First-principles data

Within DFT-PBEsol, a neutral Al-on-P antisite in NaAlPO4F (space group C2/c) (48-atom cell) is found to have a total spin moment per cell of 2 Bohr magnetons and a highest spin magnetic moment among all atomic sites of 0.376 Bohr magnetons. Titanium on the aluminum site (TiAl) in tetragonal Mg2AgAlTe4 (space group I-42m, tetragonal) (substitution level 1/5) was studied in DFT-PBEsol, where its total spin moment per cell equals 1 Bohr magnetons and its highest spin magnetic moment among all atomic sites equals 0.887 Bohr magnetons. Within rVV10, silicon on the bismuth site (SiBi) in hexagonal Bi2Ge3O9 (space group P6_3/m, hexagonal) (substitution level 1/4) is found to have a total spin moment per cell of 1 Bohr magnetons and a highest spin magnetic moment among all atomic sites of 0.164 Bohr magnetons. Neutral interstitial sodium (Na_i) in trigonal Na2ThF6 (space group P-31m, trigonal) (cell size N_atoms = 27) was studied in DFT-r2SCAN, where its total spin moment per cell equals 0.926 Bohr magnetons and its highest spin magnetic moment among all atomic sites equals 0.234 Bohr magnetons. Nickel on the aluminum site (NiAl) in cubic aluminum antimonide (AlSb) (space group F-43m, cubic) (substitution level 1/27) was studied in DFT-PBEsol (remark: doubtful: the moment doesn't fit the electron count, so bands are partly filled on this k-mesh), where its total spin moment per cell equals 1.25 Bohr magnetons and its highest spin magnetic moment among all atomic sites equals 0.459 Bohr magnetons. Within DFT-HSE06, a neutral gallium monovacancy (VGa) in cubic WGa4 (space group Im-3m, cubic) (cell size N_atoms = 40) (remark: doubtful) is found to have a total spin moment per cell of 1 Bohr magnetons. A neutral Ca vacancy in SrCaNI (space group P63mc) (32-atom cell) was studied in DFT-r2SCAN, where its total spin moment per cell equals 2 Bohr magnetons and its highest spin magnetic moment among all atomic sites equals 0.614 Bohr magnetons. N substituting for O in YAgPd6O8 (space group Pm-3) (1 in 16) was studied in DFT-PBEsol (remark: doubtful: the moment doesn't fit the electron count, so bands are partly filled on this k-mesh), where its total spin moment per cell equals 0.656 Bohr magnetons and its highest spin magnetic moment among all atomic sites equals 0.231 Bohr magnetons. Within optB88-vdW, F substituting for O (3-fold site) in NiZnGeO4 (space group Cmcm) (12.5% F) (remark: not the ground state; doubtful: the moment doesn't fit the electron count, so bands are partly filled on this k-mesh) is found to have a total spin moment per cell of 3.125 Bohr magnetons and a highest spin magnetic moment among all atomic sites of 1.549 Bohr magnetons. Within r2SCAN+D3(BJ), a neutral potassium monovacancy (VK) in tetragonal potassium tetrafluoropalladate(II) (K2PdF4) (space group P4/mmm, tetragonal) (cell size N_atoms = 28) is found to have a total spin moment per cell of 1 Bohr magnetons and a highest spin magnetic moment among all atomic sites of 0.201 Bohr magnetons. Within r2SCAN+rVV10, a neutral lead antisite on the selenium site (PbSe) (next to 3 Ba, 2 Pb and 1 Sr) in monoclinic Ba2SrPbSe4 (space group P2/m, monoclinic) (cell size N_atoms = 32) is found to have a total spin moment per cell of 2 Bohr magnetons and a highest spin magnetic moment among all atomic sites of 0.702 Bohr magnetons. Neutral interstitial nitrogen (N_i) in cubic AlB3N4 (space group P-43m, cubic) (cell size N_atoms = 32) was studied in PBEsol+D3(BJ), where its total spin moment per cell equals 0.978 Bohr magnetons and its highest spin magnetic moment among all atomic sites equals 0.498 Bohr magnetons.